Calculated properties

| Formula | System | Method | q<sub>Bader</sub>(Fe) [e] | net Bader charge of all ligands [e] | Outward shift of the Fe atom [Å] | Shortest bond length between the Fe atom and the surface [Å] | Number of remaining Fe–surface bonds |
|---|---|---|---|---|---|---|---|
| clean (01-12)-oriented α-Fe<sub>2</sub>O<sub>3</sub> slab | top Fe atom (originally bonded to 5 O) carrying 1 HCOO (the surface has 1 H on its O atoms), periodic surface cell, 1.35 nm² in area | r2SCAN+rVV10 | 1.84 | -0.70 | 0.17 | 1.86 | 5 |